* monoclinic intermetallic Hf3AuGa3(001) slab (C2/m, no. 12), 12.5 Å thick: r2SCAN meta-GGA surface energy σ 2.09 J/m^2